Calculated properties

MACE-MPA-0 (machine-learned potential) run on C1 Ge3 Si2 [No. 44] (remark: doubtful: it relaxed to a cell whose proportions differ from the given one's by over 8%) finished: average volume per atom = 17.8 Å^3/atom
PBE+D3(BJ) run on W3MoSe8 [Imm2], -0.5% biaxial strain in the (001) plane finished: calculated VBM–CBM gap = 0.80 eV